Computed values

Formula & Symmetry & Functional & Result \\
\hline
triclinic C$_{11}$H$_{12}$N$_2$O$_4$S & No. 2 & r2SCAN+rVV10 & number of electrons in occupied 2p states per N atom 3.6; occupied N 2p band centre relative to the VBM -4.24 eV; number of electrons in occupied 3p states per S atom 1.4; occupied S 3p band centre relative to the VBM -7.56 eV \\
Re3S4Cl & P21/c & hybrid DFT (HSE06) & theoretical E$_g$ 2.53 eV \\
orthorhombic Ag$_2$AuBi & No. 63 & DFT (r2SCAN) & N(E$_F$) including spin-orbit coupling 0.26 per eV per atom \\
triclinic K$_2$Zn(H$_2$P$_2$O$_7$)$_2$·2H$_2$O & No. 2 & DFT (r2SCAN) & electron DOS mass m$_{de}$ 0.52 m_e; N$_c$ at 300 K 9.4e+18 cm^-3; energy separation between the two lowest conduction bands 2.27 eV; hole effective mass m$_h$* 9.3 m_e; hole density-of-states effective mass 8.5 m_e; valence band effective density of states N$_v$ at 300 K 6.2e+20 cm^-3 \\
monoclinic Cs$_2$PbHg$_2$Te$_4$ & No. 12 & r2SCAN shifted to the HSE06 gap+SOC & static index of refraction (electronic only) 2.96; electronic dielectric constant 8.78; refractive index at 589 nm 3.62; optical birefringence (λ → ∞) 0.295; birefringence Δn at 589 nm 0.609; E$_{onset}$ (direct absorption, α = 1/μm) 1.21 eV \\
orthorhombic V$_5$Au & No. 65 & DFT (r2SCAN) & number of electrons in occupied 3d states per V atom 4.0; vanadium 3d band centre (filled states only, Fermi level at zero) -1.51 eV; number of electrons in occupied 5d states per Au atom 9.5; gold 5d band centre (filled states only, Fermi level at zero) -5.82 eV \\
tetragonal Sr$_2$Pd$_4$GaSi$_3$ & No. 115 & DFT (r2SCAN) & interband imaginary permittivity ε″ at 3 eV 3.8; interband imaginary permittivity ε″ at 5 eV 5.5 \\
tetragonal AgAu$_2$GaTe$_4$ & No. 121 & r2SCAN+rVV10 & zz component of the Ag electric-field-gradient tensor in its principal axis system 1.66 ×10²¹ V/m²; EFG asymmetry parameter η at the Ag site 0.00; zz component of the Ga electric-field-gradient tensor in its principal axis system -0.44 ×10²¹ V/m²; EFG asymmetry parameter η at the Ga site 0.00; magnitude of the Ga quadrupole coupling constant 1.82 MHz; highest nuclear quadrupole resonance frequency of gallium 0.909 MHz \\